Computed values

formula  space group  method  formation energy [eV per atom]
NbW$_3$Se$_8$  Pmm2, no. 25  r²SCAN+D3(BJ)  -0.70